First-principles data

- hexagonal Y<sub>2</sub>O<sub>2</sub>S (P-3m1, #164), (0001) surface plane: r2SCAN meta-GGA surface energy per unit area 1.07 J/m^2
- K2ZrO3 (Pnma): r2SCAN meta-GGA E<sub>f</sub> -2.69 eV/atom
- rhombohedral KRuF<sub>6</sub> (R-3m, #166): r2SCAN meta-GGA volume per atom 14.9 Å³ per atom
- NaYGeO4 (Pnma): r2SCAN meta-GGA volume per atom 13.8 Å³ per atom
- monoclinic CdSnSbP (Cc, #9): r2SCAN+rVV10 E<sub>f</sub> -0.09 eV/atom
- monoclinic MgIn<sub>2</sub>F<sub>8</sub> (C2/m, #12): BSE on r2SCAN linear dichroism in F K-edge XAS 2.04 Mb, Bethe-Salpeter exciton binding energy E<sub>b</sub> of the first F 1s absorption peak 1.0 eV
- triclinic LuMoO<sub>4</sub> (P-1, #2): r2SCANh theoretical E<sub>g</sub>^dir 1.84 eV, theoretical band gap including spin-orbit coupling 1.76 eV, D<sub>calc</sub> 7.44 g/cc, E<sub>compound</sub> − E<sub>competing</sub> phases 77 meV per atom
- ErMn6Sn6 (P6/mmm), (10-10) surface: r2SCAN meta-GGA surface energy per unit area 0.94 J/m^2
- L21 Ru<sub>2</sub>CrSn: r2SCAN meta-GGA largest local moment 2.56 μ_B, spontaneous magnetization 0.00 T, absolute value of the spin polarization at E<sub>F</sub> 0.00 %, energy of the lowest non-ferromagnetic order relative to the ferromagnetic state -64 meV per magnetic atom
- monoclinic BiScO<sub>4</sub> (P2/c, #13): HSE06 hybrid DFT theoretical energy gap 2.60 eV
- monoclinic BaSn<sub>3</sub>S<sub>4</sub> (Pm, #6), (111) surface plane: r2SCAN+rVV10 surface energy per unit area 0.46 J/m^2
- monoclinic Cu<sub>2</sub>ZnSiSe<sub>2</sub>S<sub>2</sub> (C2, #5), (001) surface plane: r2SCAN+rVV10 (remark: may be polar) surface energy per unit area 0.71 J/m^2